First-principles data

| Crystal | System | Functional | Remark | Result |
|---|---|---|---|---|
| clean Pt(111) | one impact of a neutral 14.3 eV Xe atom, incident at 45° from the normal, on a line that passes 1.53 Å from Pt at the top and 1.54 Å from Pt at the top, slab at 0 K, depths below the host's highest atom, negative above it | r2SCAN molecular dynamics | one trajectory, not a mean | E_kin of the slab at 317.2 fs 2.41 eV |
| bare W(110) | one impact of a neutral 25 eV H atom, incident along the normal, aimed at a point 0.1 Å from the highest W atom, on a line that passes 0.10 Å from W at the top and 1.48 Å from W 2.1 Å below the top, slab at 0 K, depths below the host's highest atom, negative above it | r2SCAN molecular dynamics | one trajectory, not a mean; leaves out the loss to the electrons, which may be larger | E_kin of the slab at 0.1 fs 0.00 eV; E_kin of the slab at 1 fs 0.00 eV; E_kin of the slab at 1.9 fs 0.00 eV; E_kin of the slab at 2.8 fs 0.01 eV; E_kin of the slab at 3.4 fs 0.11 eV; E_kin of the slab at 4.4 fs 0.49 eV |
| Si(100)-(2×1), with one F on each dimer atom | one impact of a neutral 35 eV Ar atom, incident along the normal, on a line that passes 1.31 Å from Si 2.5 Å below the top and 0.63 Å from Si 3.9 Å below the top, slab at 0 K, depths below the host's highest atom, negative above it | r2SCAN molecular dynamics | one trajectory, not a mean | E_kin of the slab at 31.4 fs 0.74 eV; E_kin of the slab at 36.7 fs 0.77 eV; E_kin of the slab at 59.6 fs 9.96 eV; E_kin of the slab at 69.5 fs 18.40 eV; E_kin of the slab at 237.8 fs 6.93 eV; E_kin of the slab at 360.8 fs 8.07 eV |
| bare monoclinic HfO₂(-111) slab | one impact of a neutral 25 eV He atom, incident along the normal, aimed at a point 0.1 Å from the highest Hf atom, on a line that passes 1.69 Å from O at the top and 0.10 Å from Hf 0.9 Å below the top, slab at 0 K, depths below the host's highest atom, negative above it | r2SCAN molecular dynamics | one trajectory, not a mean | E_kin of the slab at 0.4 fs 0.00 eV; E_kin of the slab at 2.2 fs 0.00 eV; E_kin of the slab at 4.1 fs 0.00 eV; E_kin of the slab at 6 fs 0.00 eV; E_kin of the slab at 8.9 fs 0.59 eV; E_kin of the slab at 11.4 fs 2.02 eV |